LiIrSn4 [Fmmm, orthorhombic], copper substitutional on lithium (Cu_Li), 1 in 4
functional: PET-OMAD-S (machine-learned potential)
substitution energy E_sub: 1.17 eV

Ti2W2Ru6CoNi5 [I-42m, tetragonal]
functional: r2SCAN
V/N: 12.8 Å3/atom